Task: estimate the r2SCAN+rVV10 result for the reaction B-O + NH3 → B-NH2 + H-O of one molecule with one B-O bond in BSG oxide with a 4:15 B-to-Si atomic ratio (simulation cell Si30B8O72) (for one 1.37 Å B–O bond chosen for a low-energy transition state, attacked B bonded to 3 O, leaving O bonded to 1 B and 1 Si with a bond angle of 124°) (remark: the glass is a bond-switching model).
Answer: calculated Γ-point band gap of the cell before the molecule is introduced 6.20 eV, calculated Γ-point electronic gap of the cell in the initial state (molecule in place, not yet reacted) 5.70 eV, calculated gamma-point energy gap of the simulation cell at the TS geometry 5.42 eV and calculated supercell band gap at Γ in the product state 5.71 eV

Task: estimate the PBE0-D3(BJ) on r2SCAN+rVV10 geometries result for the reaction Ga-O + HF → Ga-F + H-O of one molecule with one Ga-O bond in InGaZnO4 with an amorphous structure (one scissile bond (2 Å, chosen for a low TS), attacked Ga center bound to 5 O, leaving-group O to 2 Ga and 2 In at 93°, 100° and 121° to the scissile bond) (remark: a learned potential made the glass; the molecule splits at another bond first; the attacked bond doesn't fully break).
Answer: calculated supercell band gap at Γ in the product state 3.37 eV

Q: What does PBE0-D3(BJ) on r2SCAN+rVV10 geometries give for the reaction B-C + HF → B-F + H-C of one molecule with one B-C bond in amorphous SiBCN with 8% H (modelled as Si28B24N54C8H10) (at one 1.78 Å bond picked as typical, with the attacked B bonded to 3 N and 1 C, and the leaving C to 3 B and 1 Si at angles of 81°, 94° and 122° to the bond) (remark: the glass is a bond-switching model; this glass's gap and easiest reactions may be those of defects)?
A: The calculated Γ-point band gap of the cell before the molecule is introduced is 3.82 eV.

Q: What does PBE0-D3(BJ) on r2SCAN+rVV10 geometries give for the reaction Si-Si + H2 → Si-H + H-Si of one molecule with one Si-Si bond in H12Si108 model of a-Si:H with 10% H (representative site, bond length 2.44 Å, first shell of attacked Si: 4 Si, first shell of leaving Si: 4 Si at 99°, 107°, 132° to the bond) (remark: a learned potential made the glass)?
A: The calculated Γ-point band gap of the cell before the molecule is introduced is 2.23 eV, the calculated Γ-point electronic gap of the cell in the initial state (molecule in place, not yet reacted) is 2.22 eV and the calculated supercell band gap at Γ in the product state is 2.20 eV.

Q: What does PBE0-D3(BJ) on r2SCAN+rVV10 geometries give for the reaction Si-O + H2 → Si-H + H-O of one molecule with one Si-O bond in amorphous SiO2 with one OH group to six Si (modelled as Si36O75H6) (at one 1.61 Å bond picked as typical, with the attacked Si bonded to 4 O, and the leaving O to 2 Si at an angle of 134° to the bond) (remark: the glass is a bond-switching model)?
A: The calculated Γ-point band gap of the cell before the molecule is introduced is 8.18 eV, the calculated Γ-point electronic gap of the cell in the initial state (molecule in place, not yet reacted) is 8.14 eV, the calculated gamma-point energy gap of the simulation cell at the TS geometry is 7.23 eV and the calculated supercell band gap at Γ in the product state is 7.99 eV.

Q: What does PBE0-D3(BJ) on r2SCAN+rVV10 geometries give for the reaction Al-O + HF → Al-F + H-O of one molecule with one Al-O bond in Al2O3 with an amorphous structure (single typical site: bond length 1.79 Å, Al under attack with 4 O neighbors, departing O with 3 Al neighbors and angles to the bond of 125° and 134°) (remark: a learned potential made the glass; the molecule falls apart with no barrier; the attacked bond doesn't fully break)?
A: The calculated supercell band gap at Γ in the product state is 6.41 eV.

Q: What does PBE0-D3(BJ) on r2SCAN+rVV10 geometries give for the reaction Si-H + H2S → Si-SH + H2 of one molecule with one Si-H bond in hydrogenated amorphous silicon nitride (a-SiN:H, 20 at.% H, Si44N62H26 supercell) (one typical 1.48 Å Si–H bond, bonded neighbours: 2 H and 2 N for the target Si, 1 Si for the outgoing H) (remark: the glass is a bond-switching model)?
A: The calculated Γ-point band gap of the cell before the molecule is introduced is 5.71 eV, the calculated Γ-point electronic gap of the cell in the initial state (molecule in place, not yet reacted) is 5.66 eV, the calculated gamma-point energy gap of the simulation cell at the TS geometry is 5.27 eV and the calculated supercell band gap at Γ in the product state is 5.27 eV.

Task: estimate the PBE0-D3(BJ) on r2SCAN+rVV10 geometries result for the reaction Si-CH3 + NH3 → Si-NH2 + CH4 of one molecule with one Si-CH3 bond in OSG (SiCOH) with one methyl group per three Si atoms (modeled as Si30C10O55H30) (attack at the Si of one SiO3C1 unit, 1.83 Å bond taken as typical, leaving C attached to 3 H and 1 Si at 109°, 111° and 112° to this bond) (remark: the glass is a bond-switching model).
Answer: calculated Γ-point band gap of the cell before the molecule is introduced 7.95 eV, calculated Γ-point electronic gap of the cell in the initial state (molecule in place, not yet reacted) 6.71 eV, calculated gamma-point energy gap of the simulation cell at the TS geometry 6.19 eV and calculated supercell band gap at Γ in the product state 7.17 eV

Task: estimate the PBE0-D3(BJ) on r2SCAN+rVV10 geometries result for the reaction Ga-O + H2O → Ga-OH + H-O of one molecule with one Ga-O bond in amorphous Ga2O3 (at one 1.79 Å bond picked for a low product, with the attacked Ga bonded to 4 O, and the leaving O to 2 Ga at an angle of 103° to the bond) (remark: a learned potential made the glass).
Answer: calculated Γ-point band gap of the cell before the molecule is introduced 4.58 eV and calculated Γ-point electronic gap of the cell in the initial state (molecule in place, not yet reacted) 4.56 eV

Q: What does PBE0-D3(BJ) on r2SCAN+rVV10 geometries give for the reaction Al-O + HF → Al-F + H-O of one molecule with one Al-O bond in Al2SiO5 with an amorphous structure (attack at Al in 4-fold O coordination, leaving O attached to 1 Si and 1 Al with a bond angle of 121°, at one 1.72 Å bond selected for a low-energy TS) (remark: a learned potential made the glass)?
A: The calculated Γ-point band gap of the cell before the molecule is introduced is 6.47 eV and the calculated Γ-point electronic gap of the cell in the initial state (molecule in place, not yet reacted) is 6.52 eV.

Q: What does r2SCAN+rVV10 give for the reaction Ta-N + H2O → Ta-OH + H-N of one molecule with one Ta-N bond in amorphous Ta3N5 (at one 1.91 Å bond picked as typical, with the attacked Ta bonded to 4 N, and the leaving N to 3 Ta at angles of 109° and 133° to the bond) (remark: a learned potential made the glass; the molecule splits at another bond first; the attacked bond doesn't fully break)?
A: The calculated supercell band gap at Γ in the product state is 1.62 eV.

Task: estimate the PBE0-D3(BJ) on r2SCAN+rVV10 geometries result for the reaction Si-O + HF → Si-F + H-O of one molecule with one Si-O bond in amorphous SiO2 of low density (at one 1.62 Å bond picked for a low transition state, with the attacked Si bonded to 4 O, and the leaving O to 2 Si at an angle of 129° to the bond) (remark: the glass is a bond-switching model; the attacked bond doesn't fully break).
Answer: calculated gamma-point energy gap of the simulation cell at the TS geometry 8.24 eV and calculated supercell band gap at Γ in the product state 8.04 eV

Task: estimate the r2SCAN+rVV10 result for the reaction Ti-O + H2O → Ti-OH + H-O of one molecule with one Ti-O bond in amorphous TiO2 (at one 1.92 Å bond picked as typical, with the attacked Ti bonded to 6 O, and the leaving O to 3 Ti at angles of 97° and 155° to the bond) (remark: a learned potential made the glass; the attacked bond doesn't fully break).
Answer: calculated supercell band gap at Γ in the product state 2.72 eV

Q: What does PBE0-D3(BJ) on r2SCAN+rVV10 geometries give for the reaction Hf-O + H2 → Hf-H + H-O of one molecule with one Hf-O bond in HfSiO4 with an amorphous structure (single typical site: bond length 2.06 Å, Hf under attack with 6 O neighbors, departing O with 3 Hf neighbors and angles to the bond of 111° and 115°) (remark: a learned potential made the glass; the attacked bond doesn't fully break)?
A: The calculated gamma-point energy gap of the simulation cell at the TS geometry is 4.95 eV and the calculated supercell band gap at Γ in the product state is 5.44 eV.

Task: estimate the PBE0-D3(BJ) on r2SCAN+rVV10 geometries result for the reaction Si-Si + NH3 → Si-NH2 + H-Si of one molecule with one Si-Si bond in hydrogenated amorphous silicon carbide (SiC:H) with 42% H (modelled as Si40C44H60) (at one 2.31 Å bond picked as typical, with the attacked Si bonded to 1 H, 2 C and 1 Si, and the leaving Si to 2 C and 2 Si at angles of 103°, 113° and 114° to the bond) (remark: the glass is a bond-switching model).
Answer: calculated Γ-point band gap of the cell before the molecule is introduced 4.35 eV, calculated Γ-point electronic gap of the cell in the initial state (molecule in place, not yet reacted) 4.32 eV, calculated gamma-point energy gap of the simulation cell at the TS geometry 4.16 eV and calculated supercell band gap at Γ in the product state 4.31 eV

Task: estimate the r2SCAN+rVV10 result for the reaction In-O + H2O → In-OH + H-O of one molecule with one In-O bond in In2O3 with an amorphous structure (reaction at one typical 2.19 Å bond, where the attacked In has 6 O ligands and the departing O binds 4 In at 98°, 106° and 108° to that bond) (remark: a learned potential made the glass).
Answer: calculated Γ-point band gap of the cell before the molecule is introduced 1.17 eV

Task: estimate the PBE0-D3(BJ) on r2SCAN+rVV10 geometries result for the reaction La-O + HF → La-F + H-O of one molecule with one La-O bond in La2Si2O7 with an amorphous structure (single representative site, r(La–O) = 2.51 Å, 7 O on the attacked La, 1 Si + 2 La on the leaving O, angles to the bond 97°/136°) (remark: a learned potential made the glass).
Answer: calculated Γ-point band gap of the cell before the molecule is introduced 6.96 eV

Q: What does PBE0-D3(BJ) on r2SCAN+rVV10 geometries give for the reaction Si-O + H2 → Si-H + H-O of one molecule with one Si-O bond in P-doped silica glass (PSG, atomic P/Si = 1/8, Si32P4O74 supercell) (one bond chosen for product stability, 1.63 Å long, coordination 4 O at the attacked Si and 2 Si at the leaving O, angle at that O 156°) (remark: the glass is a bond-switching model)?
A: The calculated Γ-point band gap of the cell before the molecule is introduced is 7.85 eV, the calculated Γ-point electronic gap of the cell in the initial state (molecule in place, not yet reacted) is 7.89 eV, the calculated gamma-point energy gap of the simulation cell at the TS geometry is 7.73 eV and the calculated supercell band gap at Γ in the product state is 7.91 eV.

Task: estimate the PBE0-D3(BJ) on r2SCAN+rVV10 geometries result for the reaction Si-O + HBr → Si-Br + H-O of one molecule with one Si-O bond in amorphous Si2N2O (at one 1.62 Å bond picked for a low transition state, with the attacked Si bonded to 2 O and 2 N, and the leaving O to 2 Si at an angle of 120° to the bond) (remark: a learned potential made the glass).
Answer: calculated Γ-point band gap of the cell before the molecule is introduced 4.96 eV and calculated Γ-point electronic gap of the cell in the initial state (molecule in place, not yet reacted) 4.94 eV

Q: What does PBE0-D3(BJ) on r2SCAN+rVV10 geometries give for the reaction B-N + HF → B-F + H-N of one molecule with one B-N bond in sp²-bonded a-BN (single typical site: bond length 1.42 Å, B under attack with 3 N neighbors, departing N with 3 B neighbors and angles to the bond of 102° and 115°) (remark: the glass is a bond-switching model)?
A: The calculated Γ-point band gap of the cell before the molecule is introduced is 4.25 eV.

Task: estimate the PBE0-D3(BJ) on r2SCAN+rVV10 geometries result for the reaction Si-CH3 + H2O → Si-OH + CH4 of one molecule with one Si-CH3 bond in hydrogenated amorphous silicon carbon nitride (SiCN:H) with 39 at.% H (model composition Si36N22C28H54) (single site chosen for a low-energy transition state: bond length 1.87 Å, Si under attack with 2 N and 2 C neighbors, departing C with 3 H and 1 Si neighbors and angles to the bond of 109°, 110° and 114°) (remark: the glass is a bond-switching model).
Answer: calculated Γ-point band gap of the cell before the molecule is introduced 5.39 eV, calculated Γ-point electronic gap of the cell in the initial state (molecule in place, not yet reacted) 5.36 eV, calculated gamma-point energy gap of the simulation cell at the TS geometry 5.40 eV and calculated supercell band gap at Γ in the product state 5.40 eV

Q: What does PBE0-D3(BJ) on r2SCAN+rVV10 geometries give for the reaction Si-N + H2O → Si-OH + H-N of one molecule with one Si-N bond in Si4O5N2 with an amorphous structure (for one typical Si–N bond of length 1.73 Å, Si bound to 2 O and 2 N, departing N bound to 3 Si, Si–N–Si angles of 131° and 131° to this bond) (remark: a learned potential made the glass)?
A: The calculated Γ-point band gap of the cell before the molecule is introduced is 6.07 eV and the calculated Γ-point electronic gap of the cell in the initial state (molecule in place, not yet reacted) is 6.18 eV.

Task: estimate the PBE0-D3(BJ) on r2SCAN+rVV10 geometries result for the reaction Al-O + H2O → Al-OH + H-O of one molecule with one Al-O bond in HfAl2O5 with an amorphous structure (scission of one typical 1.77 Å bond, first shell of attacked Al: 4 O, of departing O: 2 Al + 1 Hf, O-centered angles involving this bond 113° and 142°) (remark: a learned potential made the glass).
Answer: calculated Γ-point band gap of the cell before the molecule is introduced 6.57 eV and calculated Γ-point electronic gap of the cell in the initial state (molecule in place, not yet reacted) 6.60 eV

Q: What does PBE0-D3(BJ) on r2SCAN+rVV10 geometries give for the reaction Ge-O + H2O → Ge-OH + H-O of one molecule with one Ge-O bond in GeO2 with an amorphous structure (scission of a representative 1.75 Å bond, with 4 O around the attacked germanium and 2 Ge subtending 122° at the leaving oxygen) (remark: a learned potential made the glass)?
A: The calculated Γ-point band gap of the cell before the molecule is introduced is 5.71 eV and the calculated Γ-point electronic gap of the cell in the initial state (molecule in place, not yet reacted) is 5.70 eV.